Simulation summary

compound & symmetry & case & functional & remark & result \\
\hline
H-covered Si(001)-2×1 & - & reaction Si2H6(g) + H* → SiH3* + SiH4(g) (exchange with a surface group; the two bonds swap partners) at a surface Ge atom next to Ge, 2.36 nm² cell & transition-state theory on ωB97M-V//r2SCAN+rVV10 & not checked against measurements & common logarithm of the barrier-crossing frequency per free site, in s⁻¹, from the gas at 1 Torr and 400 °C -13.2; common logarithm of the barrier-crossing frequency per free site, in s⁻¹, from the gas at 1 Torr and 600 °C -9.4; common logarithm of the barrier-crossing frequency per free site, in s⁻¹, from the gas at 1 Torr and 800 °C -7.0; common logarithm of the barrier-crossing frequency per free site, in s⁻¹, from the gas at 1 Torr and 1000 °C -5.3; log10 of the rate constant in s⁻¹ from the adsorbed state at 400 °C -5.9; log10 of the rate constant in s⁻¹ from the adsorbed state at 600 °C -1.5 \\
slab model of the tetragonal HfO$_{2}$ (101) surface (P42/nmc, free-standing, 6 cation layers) & - & indices in the a, b, c = 3.6, 3.6, 5.2 Å setting, adsorbate-free & one-shot HSE06 on r2SCAN+rVV10 orbitals and geometries & this method missed its lab check; the k-mesh can miss a band edge & E$_{vac}$ − E$_{VBM}$(bulk) averaged over both surfaces 8.36 eV \\
GaN (wurtzite), Zn content 4.17% and Hf content 4.17% of cation sites & - & σ = 0, Ga$_{44}$Zn$_{2}$Hf$_{2}$N$_{48}$ SQS (one configuration), homogeneous P reversal, wurtzite → h-BN-like → inverted wurtzite & LDA & the same calculation in r2SCAN+rVV10 missed its lab check; real films switch at far lower fields & homogeneous-switching coercive field from the path's steepest slope, forward 36.4 MV/cm; intrinsic switching field from the maximum slope of the energy path, backward 35.4 MV/cm \\
Pb & Fm-3m, cubic & slip by 1/6[11-2] on the (111) plane, slip on the plane next to an existing intrinsic fault, twin nucleation & r2SCAN & - & slip vector magnitude 2.039 Å \\
short-circuited thin-film capacitor of (001)-oriented P4mm KNbO$_{3}$ contacted by the VO$_{2}$ planes of two SrVO$_{3}$(001) electrodes & - & 17 cation planes thick, ending in KO, cubic perovskite SrVO3 strained to fit the film, abrupt single-domain model, planes counted from the interface that the polarization points away from & r2SCAN+rVV10 & not checked against measurements & layer-resolved density of states at E$_{F}$ for cation layer 1 0.0064 per eV per cation; layer-resolved density of states at E$_{F}$ for cation layer 2 0.063 per eV per cation; layer-resolved density of states at E$_{F}$ for cation layer 3 0.00079 per eV per cation; layer-resolved density of states at E$_{F}$ for cation layer 4 0.0086 per eV per cation; layer-resolved density of states at E$_{F}$ for cation layer 5 0.00011 per eV per cation; layer-resolved density of states at E$_{F}$ for cation layer 6 0.0013 per eV per cation \\
PtSi & Pnma & free-standing 1.12 nm thick (100) film, 16 atomic layers, both faces Si-terminated and cut 0.96 Å above the next Pt layer & r2SCAN & not checked against measurements & per-atom excess energy E$_{exc}$ vs. bulk (0 K) 0.266 eV atom⁻¹; excess energy per unit nominal surface area at 0 K 1.59 J m-2 \\
reaction Ru(dmbd)(CO)3* + O* → Ru(CO)3* + CH3C(CH2)C(CH2)(CH3)O* on Ru(10-11) & - & dmbd: 2,3-dimethylbutadiene & harmonic transition-state theory on optB88-vdW//rev-vdW-DF2 & the same calculation in rev-vdW-DF2 missed its lab check on barriers; a much lower path may exist & lg(k$_{f}$/s⁻¹) at 200 °C, site-normalised, unit coverages -7.5; lg(k$_{f}$/s⁻¹) at 300 °C, site-normalised, unit coverages -3.7; lg(k$_{f}$/s⁻¹) at 400 °C, site-normalised, unit coverages -1.0 \\
a-Ga-Zn-O (cation ratio Ga:Zn = 1:1) & - & Ga atom (bonded to 4 O; 2.24 Å from the defect) at interstitial H (charge -1; as H on metal; nearest metals Zn at 1.6 Å, Ga at 2.2 Å, Ga at 2.4 Å, Ga at 2.9 Å and Ga at 3.0 Å) & LAK on r2SCAN geometries & such values missed their lab check; a learned potential made the glass; usually not the lowest form at this charge; the sign means little, as η is near 1 & nuclear quadrupole coupling constant C_Q of ⁷¹Ga -22.8 MHz \\
the gas-phase reaction Cr(CO)5(thf) → Cr(CO)4(thf) + CO & - & thf: tetrahydrofuran & a collision-limit estimate on ωB97M-V//PBE0-D3(BJ) & not checked against measurements & log10 of the upper-bound first-order rate constant (s⁻¹) in the high-pressure limit at 200 °C 4.4; log10 of the upper-bound first-order rate constant (s⁻¹) in the high-pressure limit at 300 °C 6.8; log10 of the upper-bound first-order rate constant (s⁻¹) in the high-pressure limit at 400 °C 8.5 \\
surface reaction SiF$_{3}$CH$_{3}$(ads) → SiF$_{2}$CH$_{3}$(ads) + F(ads) on C49-TiSi$_{2}$(021) with Si termination (lattice parameters a < c < b) & - & - & RPBE//rev-vdW-DF2 & DFT didn't follow the whole path & forward activation barrier from the adsorbed reactant 1.07 eV; E$_{TS}$ relative to the gas-phase reactant 1.13 eV \\
reactant complex of the gas-phase reaction Si(CH3)2(N(CH3)2)2 + SiH3NHSiH3 → Si(CH3)2(N(CH3)2)(N(SiH3)2) + HN(CH3)2 & - & singlet; second reactant: a molecular model of an imide bridge; surface modeled: silicon nitride & ωB97X-D3(BJ) & - & Si-N bond length (bond that breaks during the reaction) 1.75 Å; Mayer bond order for the silicon–nitrogen bond that undergoes cleavage in the reaction 0.95; H-N bond length (bond that breaks during the reaction) 1.02 Å; Mayer bond order for the hydrogen–nitrogen bond that undergoes cleavage in the reaction 0.84; Si-N bond distance (bond that forms during the reaction) 3.98 Å; MBO of the Si–N bond that forms in the reaction 0.00 \\
HF-aided breaking of the Si-F bond of Si(OH)$_{3}$-F by H2O under aqueous conditions & - & 3 additional explicit water molecules, 1 M etchant, associative mechanism & ωB97M-V/C-PCM//B3LYP-D4 & this method missed its lab check & ΔG‡(25 °C, largest rise from reactants or any earlier minimum) 85.2 kJ/mol; log10 of the per-bond transition state theory rate in s⁻¹ at 25 °C in 1 M etchant -2.1 \\
isolated neutral Na–Ar atom pair & - & state: lowest found, energy reference: free atoms & scalar-relativistic ωB97M-V & not checked against measurements & energy relative to the separated atoms at R = 1.5 Å 10.42 eV; energy relative to the separated atoms at R = 1.6 Å 7.156 eV; energy relative to the separated atoms at R = 1.8 Å 3.378 eV; energy relative to the separated atoms at R = 2 Å 1.635 eV; energy relative to the separated atoms at R = 2.2 Å 0.837 eV; energy relative to the separated atoms at R = 2.4 Å 0.466 eV \\
the aqueous cleavage of the Si-N bond of Si(NH2)-NH at a corner of the cage Si4(NH)6, whose other corners bear H (a cluster model of silicon nitride) by HF2⁻ & - & 3 further explicit waters, etchant at 1 mol/L, associative path & LC-ωPBE-D3(BJ)/SMD//B3LYP-D4 & this method missed its lab check & free energy of the pre-reaction complex with respect to the isolated reactants at 25 °C 14.8 kJ/mol; Gibbs free energy of the first transition state (Si-F bond formation) relative to the separated reactants at 25 °C 37.3 kJ/mol; Gibbs free energy of the first intermediate (adduct) relative to the separated reactants at 25 °C -11.5 kJ/mol; Gibbs free energy of the second intermediate (adduct) relative to the separated reactants at 25 °C -10.8 kJ/mol; relative free energy of the product complex (PC) at 25 °C, with the sum of the isolated reactants set to zero -79.6 kJ/mol \\
amorphous InGaZnO4 (cooled at 3 K/ps) & - & O atom (bonded to 2 In, 1 Ga and 1 Zn; to 2 In and 2 Zn without the defect; 3.36 Å from the defect) at an O vacancy holding two H (charge +2; as one H on metal and a hydroxyl; the missing O was bonded to 1 In, 1 Ga and 2 Zn; nearest metals Ga at 1.9 Å, Zn at 2.1 Å, Zn at 2.5 Å, In at 2.6 Å and Ga at 3.5 Å) & r2SCAN & such values missed their lab check; a learned potential made the glass; includes a lasting rearrangement of the glass & C_Q (e²qQ/h) of ¹⁷O -2.14 MHz; quadrupolar asymmetry 0.46 \\
gas-phase ion-pair formation e⁻ + Zn(NHMe) → Zn⁺ + NHMe⁻ + e⁻ & - & - & r2SCAN-D4//ωB97X-D3(BJ) & not checked against measurements & thermodynamic energy threshold E$_{thr}$ at 0 K 9.90 eV \\
h-BN & P63/mmc & C on N's site & G0W0 from r2SCAN + r2SCAN+rVV10 relaxation energies & the host's gap may be too narrow; not converged with the cell's size; not checked against measurements & transition level ε(0/1-) measured from the VBM 2.90 eV \\
an extra Mo atom in amorphous GeSe2 & - & Fermi level at mid-gap & r2SCAN & not checked against measurements; a learned potential made the glass; no lower charge was tried; the guest binds to a flaw of the glass in some cells & ground-state charge state 0.00 e \\
added hydrogen atom in amorphous Ta$_{4}$N$_{5}$ & - & ensemble average over cells, no zero-point contribution & RPBE on rescaled r2SCAN geometries & not checked against measurements; a learned potential made the glass & lowest site solution energy per atom referenced to gaseous H$_{2}$ -0.14 eV \\
loss of a C atom from CCN* to the Si-terminated Mo$_{3}$Si(110) surface, leaving CN* + C* & - & - & harmonic transition-state theory on r2SCAN+rVV10//rev-vdW-DF2 & the same calculation in rev-vdW-DF2 missed its lab check on barriers & 200 °C forward rate constant, log10(k/s⁻¹) -5.2; 300 °C forward rate constant, log10(k/s⁻¹) -1.8; 400 °C forward rate constant, log10(k/s⁻¹) 0.5; log10 k$_{b}$ (s⁻¹ per site, unit coverages) at 300 °C 6.9 \\
the reaction SiBrCl* → SiCl* + Br* on Si-terminated HfSi(210) (axes b < c < a) & - & - & harmonic transition-state theory on RPBE//rev-vdW-DF2 & - & 200 °C forward rate constant, log10(k/s⁻¹) 11.7; 300 °C forward rate constant, log10(k/s⁻¹) 11.9; 400 °C forward rate constant, log10(k/s⁻¹) 12.0; log10 k$_{b}$ (s⁻¹ per site, unit coverages) at 300 °C 8.8 \\
Cu substituting for Co at the coincidence interface of Si-terminated CoSi2(111) with Ta-terminated WC-type TaN(0001) & - & one impurity atom per 0.86 nm², near-coincidence match of 7:12 surface cells, in-plane rotation 10.9°, misfit accommodated by straining TaN -2.2% and -2.2% & RPBE & the same calculation in r2SCAN missed its lab check; an idealized interface, with no sites tried inside the TaN; the conductor would break within itself first & ΔW$_{sep}$ per solute atom (Rice-Wang), solute on the CoSi$_{2}$ fracture surface, negative for embrittlement -0.54 eV \\
4H-SiC & P6$_{3}$mc, hexagonal & interstitial N atom, spin magnetic moments of 1 and 0 μB in charge states +2 and +1, respectively & DD-r2SCAN + one-dimensional multiphonon theory with HSE06 coupling & such values missed their lab check badly, and real capture can be far faster & direct multiphonon hole capture cross-section at 300 K, charge state +1 7.5e-18 cm² \\
TiRh$_{3}$ & Pm-3m, cubic & - & r2SCAN with spin–orbit coupling + Boltzmann transport & the same calculation in r2SCAN missed its lab check & resistivity due to electron-phonon scattering at 295 K 12.3 micro-ohm cm; resistivity due to electron-phonon scattering at 373 K 15.9 micro-ohm cm; resistivity due to electron-phonon scattering at 673 K 29.2 micro-ohm cm \\